Within r2SCAN+rVV10//rev-vdW-DF2, SiH3Cl on CH3-covered C54 TiSi2(111) (Si-terminated, initially 10.3 CH3/nm²) (1.36 nm² of surface per periodic cell) (remark: the same calculation in rev-vdW-DF2 missed its lab check on clean surfaces; the surface itself rearranges; the layer rearranges into a lower form than its reference; the layer has a lower arrangement that the search missed; may include a further rebuilding of the surface) is found to have an Ead (negative = bound) of -0.30 eV.